Calculated properties

When C<sub>Al</sub>–Zn<sub>Al</sub> in α-Al<sub>2</sub>O<sub>3</sub> is calculated with HSE06, the (+3/+2) defect level above the top of the valence band is 0.21 eV, the (+3/+2) defect level below the bottom of the conduction band is 7.90 eV, the (+2/+1) defect level above the top of the valence band is 0.55 eV, the (+2/+1) defect level below the bottom of the conduction band is 7.55 eV, the (+1/0) defect level above the top of the valence band is 1.08 eV and the (+1/0) defect level below the bottom of the conduction band is 7.02 eV.

When a V<sub>Au</sub> center in barium silver gold oxide Ba<sub>4</sub>AgAuO<sub>6</sub> (Cmcm, #63) is calculated with HSE06, the (+2/+1) defect level above the top of the valence band is 0.23 eV, the (+2/+1) defect level below the bottom of the conduction band is 2.83 eV, the (+1/0) defect level above the top of the valence band is 0.67 eV, the (+1/0) defect level below the bottom of the conduction band is 2.39 eV, the (0/-1) defect level above the top of the valence band is 1.23 eV and the (0/-1) defect level below the bottom of the conduction band is 1.83 eV.

We ran HSE06 on a N<sub>Se</sub> center in Sr<sub>5</sub>SeS<sub>4</sub> (C2/m, #12) and found that its (+1/0) defect level above the top of the valence band is 0.77 eV, its (+1/0) defect level below the bottom of the conduction band is 2.52 eV, its (0/-1) defect level above the top of the valence band is 1.75 eV and its (0/-1) defect level below the bottom of the conduction band is 1.54 eV.

When a Ni<sub>Al</sub> center in silver mercury aluminum sulfide AgHg<sub>2</sub>AlS<sub>4</sub> (I-42m, #121) is calculated with HSE06, the (0/-1) defect level above the top of the valence band is 0.54 eV and the (0/-1) defect level below the bottom of the conduction band is 1.03 eV.

When a La<sub>Ba</sub> center in barium yttrium silver telluride BaYAgTe<sub>3</sub> (Cmcm, #63) is calculated with r2SCAN+rVV10 with HSE06 band edges, the (+1/0) defect level above the top of the valence band is 1.33 eV and the (+1/0) defect level below the bottom of the conduction band is 0.03 eV.

We ran HSE06 on a Ge<sub>P</sub> center in sodium phosphide NaP<sub>15</sub> (P-1, #2) (site 2i at 0.34 0.69 0.93) and found that its (+1/0) defect level above the top of the valence band is 0.48 eV, its (+1/0) defect level below the bottom of the conduction band is 1.56 eV, its (0/-1) defect level above the top of the valence band is 0.81 eV and its (0/-1) defect level below the bottom of the conduction band is 1.23 eV.

When interstitial Si in Al4SiO8 (C2/m) is calculated with r2SCAN with HSE06 band edges, the (-1/-2) defect level above the top of the valence band is 6.48 eV and the (-1/-2) defect level below the bottom of the conduction band is 0.15 eV.

When a V<sub>As</sub> center in Be<sub>2</sub>Ge<sub>2</sub>As<sub>3</sub>P (C2, #5) (site 2a at 0 0.77 0) is calculated with DD-RSH-CAM, the (+1/0) defect level above the top of the valence band is 0.55 eV, the (+1/0) defect level below the bottom of the conduction band is 0.79 eV, the (0/-1) defect level above the top of the valence band is 0.87 eV and the (0/-1) defect level below the bottom of the conduction band is 0.47 eV.

We ran DD-RSH-CAM on a N<sub>O</sub> center in Ag<sub>3</sub>NSeO<sub>3</sub> (R3c, #161) and found that its (0/-1) defect level above the top of the valence band is 1.46 eV and its (0/-1) defect level below the bottom of the conduction band is 1.12 eV.

We ran r2SCAN with HSE06 band edges on a H<sub>i</sub> center in calcium vanadium nitride Ca<sub>3</sub>VN<sub>3</sub> (Cmcm, #63) and found that its (+1/0) defect level above the top of the valence band is 0.93 eV and its (+1/0) defect level below the bottom of the conduction band is 0.95 eV.

We ran r2SCAN with HSE06 band edges on Mg on Cu's site in Cu2HgGeSe2S2 (C2) and found that its (+1/0) defect level above the top of the valence band is 0.75 eV and its (+1/0) defect level below the bottom of the conduction band is 0.01 eV.

We ran r2SCAN with HSE06 band edges on a F<sub>Se</sub> center in Y<sub>2</sub>Hf<sub>2</sub>O<sub>5</sub>Se<sub>2</sub> (I4/mmm, #139) and found that its (+1/0) defect level above the top of the valence band is 3.06 eV and its (+1/0) defect level below the bottom of the conduction band is 0.04 eV.

We ran HSE06 on a Sb<sub>Al</sub> center in gallium aluminum antimonide GaAl<sub>4</sub>Sb<sub>5</sub> (Imm2, #44) (site 4d at 0 0.4 0.0) and found that its (+2/+1) defect level above the top of the valence band is 0.53 eV, its (+2/+1) defect level below the bottom of the conduction band is 1.07 eV, its (+1/0) defect level above the top of the valence band is 0.92 eV and its (+1/0) defect level below the bottom of the conduction band is 0.68 eV.

When C<sub>S</sub>–O<sub>S</sub> in 2H-MoS<sub>2</sub> is calculated with HSE06 (remark: C_S–O_S(0) has its parts in two layers; C_S–O_S(-1) has its parts in two layers), the (0/-1) defect level above the top of the valence band is 0.66 eV and the (0/-1) defect level below the bottom of the conduction band is 0.77 eV.

We ran HSE06 on C on O's site next to interstitial Li in monoclinic HfO2 (P21/c) and found that its (+1/0) defect level above the top of the valence band is 2.65 eV, its (+1/0) defect level below the bottom of the conduction band is 3.04 eV, its (0/-1) defect level above the top of the valence band is 2.82 eV and its (0/-1) defect level below the bottom of the conduction band is 2.86 eV.

When a V<sub>Ag</sub> center in AgInTeSe (Cc, #9) is calculated with r2SCAN+rVV10 with HSE06 band edges, the (0/-1) defect level above the top of the valence band is 0.04 eV and the (0/-1) defect level below the bottom of the conduction band is 0.88 eV.

We ran HSE06 on a Ni<sub>Ga</sub> center in gallium aluminum phosphide GaAlP<sub>2</sub> (P-4m2, #115) and found that its (0/-1) defect level above the top of the valence band is 0.67 eV, its (0/-1) defect level below the bottom of the conduction band is 1.62 eV, its (-1/-2) defect level above the top of the valence band is 1.99 eV and its (-1/-2) defect level below the bottom of the conduction band is 0.30 eV.

We ran HSE06 on interstitial Cd in HgCd3Se4 (Pmn21) (remark: further charges may be stable) and found that its (+2/+1) defect level above the top of the valence band is 1.10 eV, its (+2/+1) defect level below the bottom of the conduction band is 0.03 eV, its (+1/0) defect level above the top of the valence band is 1.14 eV and its (+1/0) defect level below the bottom of the conduction band is 0.00 eV.

We ran HSE06 on F on Se's site in AgMgGaSe3 (Cm) (site 2a at 0.5 0 0.72) and found that its (+1/-1) defect level above the top of the valence band is 1.17 eV and its (+1/-1) defect level below the bottom of the conduction band is 0.13 eV.

When Ca<sub>Y</sub>–V<sub>Y</sub> in cubic Y<sub>2</sub>O<sub>3</sub> (Ia-3, #206) is calculated with PBE0 (remark: Ca_Y–v_Y(-4) may not be converged), the (-3/-4) defect level above the top of the valence band is 2.64 eV.

When a Te<sub>i</sub> center in indium telluride In<sub>2</sub>Te<sub>3</sub> (I4<sub>1</sub>md, #109) is calculated with r2SCAN+rVV10 with HSE06 band edges (remark: further charges may be stable), the (0/-2) defect level above the top of the valence band is 1.49 eV and the (0/-2) defect level below the bottom of the conduction band is 0.43 eV.

When Li<sub>Mg</sub>–V<sub>Mg</sub> in periclase (MgO) is calculated with PBE0 (remark: the host may rearrange around Li_Mg–v_Mg(+1)), the (+1/0) defect level above the top of the valence band is 0.65 eV.

When a V<sub>Zn</sub> center in mercury zinc selenide HgZn<sub>2</sub>Se<sub>3</sub> (Cc, #9) (site 4a at 0.0 0.25 0.51) is calculated with r2SCAN+rVV10 with HSE06 band edges, the (+2/0) defect level above the top of the valence band is 0.12 eV, the (+2/0) defect level below the bottom of the conduction band is 1.31 eV, the (0/-2) defect level above the top of the valence band is 0.40 eV and the (0/-2) defect level below the bottom of the conduction band is 1.03 eV.

When a Cl<sub>S</sub> center in Ca<sub>3</sub>SeS<sub>2</sub> (P-3m1, #164) is calculated with r2SCAN with HSE06 band edges, the (+1/0) defect level above the top of the valence band is 3.06 eV and the (+1/0) defect level below the bottom of the conduction band is 0.05 eV.

When Cl on O's site in Mg2ZnO3 (Cmc21) (site 4a at 0 0.33 0.89) is calculated with HSE06, the (+1/0) defect level above the top of the valence band is 4.19 eV and the (+1/0) defect level below the bottom of the conduction band is 0.11 eV.

When Sr on Ag's site in Ag2Ga2TeSe3 (C2) is calculated with r2SCAN+rVV10 with HSE06 band edges, the (+1/0) defect level above the top of the valence band is 1.35 eV and the (+1/0) defect level below the bottom of the conduction band is 0.01 eV.

When Cl<sub>O</sub>–N<sub>O</sub> in monoclinic ZrO<sub>2</sub> is calculated with HSE06, the (0/-1) defect level above the top of the valence band is 4.95 eV and the (0/-1) defect level below the bottom of the conduction band is 0.26 eV.

We ran HSE06 on Mg on Cu's site in Cu2ScInO4 (P-3m1) (remark: further charges may be stable) and found that its (+1/0) defect level above the top of the valence band is 2.04 eV and its (+1/0) defect level below the bottom of the conduction band is 0.07 eV.

We ran r2SCAN with HSE06 band edges on Ba vacancy in Ba3(AsO4)2 (R-3m) (site 6c at 0 0 0.21) and found that its (-1/-2) defect level above the top of the valence band is 1.68 eV and its (-1/-2) defect level below the bottom of the conduction band is 4.60 eV.

We ran HSE06 on a V<sub>Ba</sub> center in monoclinic BaSi<sub>2</sub>O<sub>5</sub> (site 8f at 0.16 0.45 0.44) (remark: further charges may be stable) and found that its (-1/-2) defect level above the top of the valence band is 1.38 eV and its (-1/-2) defect level below the bottom of the conduction band is 5.19 eV.

When F on S's site in tetradymite (Bi2Te2S) (R-3m) is calculated with r2SCAN+rVV10 with HSE06 band edges (remark: further charges may be stable), the (+1/0) defect level above the top of the valence band is 0.78 eV and the (+1/0) defect level below the bottom of the conduction band is 0.00 eV.

We ran HSE06 on a S<sub>Si</sub> center in Ag<sub>4</sub>CdSi<sub>2</sub>S<sub>7</sub> (Cc, #9) (site 4a at 0.14 0.19 0.72) (remark: further charges may be stable) and found that its (0/-2) defect level above the top of the valence band is 1.55 eV and its (0/-2) defect level below the bottom of the conduction band is 0.83 eV.